first saddle point for oxidation of the Si-Si bond of SiF3-SiH2OH, a cluster model of silicon, by H2O2 in water, 3 further explicit waters, etchant at 1 mol/L, multistep oxidation; at this point: Si-O forms by ωB97M-V/SMD//B3LYP-D4 => Si-Si Wiberg bond order (bond to the leaving group) 0.87, intrinsic atomic orbital charge on the central Si 1.60 e, intrinsic atomic orbital charge on the leaving Si 0.80 e, Si-O Wiberg bond order (forming bond) 0.24
Al6Re (space group Cmcm), stoichiometric crystal by PBEsol + transition-state theory with r2SCAN vibrations (remark: the same calculation in r2SCAN missed its lab check on diffusion in compounds; a lower path may exist) => Arrhenius activation energy at 300 °C of the net-transport (not tracer) diffusivity of Al (along a) 1.97 eV, log10 of the net-transport (not tracer) diffusivity of Al in cm²/s at 100 °C (along a) -28.7, log10 of the net-transport (not tracer) diffusivity of Al in cm²/s at 300 °C (along a) -19.4, log10 of the net-transport (not tracer) diffusivity of Al in cm²/s at 400 °C (along a) -16.9
low quartz (SiO2), arsenic incorporated on the silicon sublattice neighboring hafnium incorporated on the silicon sublattice, charge 0, spin 1/2, about C1 symmetry, nucleus: O with 2 Si at 1.62 to 1.63 Å, 4.23 Å from the atom with the most spin by DD-PBE0 on HSE06 geometries (remark: this charge is never the stable one) => isotropic ¹⁷O hyperfine coupling a -3.99 MHz, axial ¹⁷O hyperfine coupling b (A∥ = a + 2b) -2.38 MHz, quadrupole coupling eQVzz/h of ¹⁷O -5.24 MHz, net spin on the atom (in its Voronoi cell) 0.012 electrons
O atom adsorbed on Rh(111) at a CHC precoverage of 3.0 nm⁻², supercell area of 1.01 nm² by r2SCAN+rVV10//rev-vdW-DF2 (remark: the same calculation in rev-vdW-DF2 missed its lab check on clean surfaces; the slab's lower magnetic state isn't used) => formation energy (against H2O(g) and H2(g)) 0.35 eV, change in adsorption energy from the clean surface (positive if weaker) 0.18 eV